{"formula": "CoCuPt₂NiAl₅", "sg": "No. 38", "xc": "PBEsol", "energy relative to the composition-weighted average of Co₂Pt₂NiAl₅ and Cu₂Pt₂NiAl₅ in their Amm2 forms [meV/atom]": -5.187, "ν_VRH": 0.387, "polycrystalline longitudinal sound velocity [km s⁻¹]": 5.065, "polycrystalline shear wave velocity [km s⁻¹]": 2.175, "Debye temperature ΘD from the average sound velocity [K]": 311.3}